Calculated properties

Sb2 Zn3 (C2/m), +2.4% biaxial strain in the (010) plane, other dimensions held by DFT-PBEsol -> energy difference ΔE with respect to the unstrained lattice 8.332 meV per atom, mean biaxial stress (tension positive) 2.296 GPa